First-principles data

| Compound | Symmetry | Case | Method | Remark | Vertical photoionization energy (hole release from charge +2) [eV] |
|---|---|---|---|---|---|
| HfZrO4 | Pc | Mg on Hf's site next to interstitial H, net spin 1 μB at charge +2 and 0 μB at charge +1, in a metastable form at charge +1 | HSE06 | the host also self-traps holes; such energies were too low in their lab check | 1.93 |